Computed values

When a single Cu adatom at an Al-substituted B-type step of Cu(111), with every second edge atom replaced by Al is calculated with RPBE (remark: the added element's arrangement is assumed), the energy at the lower step edge relative to the terrace is -0.551 eV.